[HSE06] CoSi₂WZr (space group No. 119), ε_biax = -1.5% in the (110) plane: magnetization M = 0.52 μ_B/atom
[r2SCAN+SOC] BPt₂ (space group No. 58): E_form = -0.24 eV/atom